MgZnSe2 in P-4m2 / PET-OMAD-S (machine-learned potential) / Voigt–Reuss–Hill shear modulus: 19.15 GPa / VRH-averaged elastic modulus E: 51.29 GPa / frequency of the highest optical mode at Γ in the computed cell: 298.1 cm⁻¹ / mixing energy relative to ZnSe and MgSe in the F-43m structure: 15.00 meV/atom / Poisson's ratio νH in the Hill approximation: 0.339 / aggregate compressional wave velocity VP: 4.304 km/s